## ditungsten boride (W$_2$B) [No. 140], fluorine-on-boron substitution (FB), 1 out of 8
LDA results
DOS within ~0.4 eV of E$_F$: 0.608 states/eV per atom

## BaSbAs [No. 156]
HSE results
DOS within ~0.4 eV of E$_F$: 0.227 states/eV per atom